{"formula": "Mg2HfZrO6", "sg": "I4/m", "xc": "SevenNet-0 (machine-learned potential)", "volume [Å³/atom]": 12.7}
{"formula": "SnSiGe2", "sg": "No. 122", "case": "+1% uniaxial deformation along [001]", "xc": "PBE", "volume [Å³/atom]": 25.7}